Formula  Symmetry  Method  Bulk modulus [GPa]
orthorhombic GaAl$_4$Sb$_5$  Imm2  r2SCAN+rVV10  57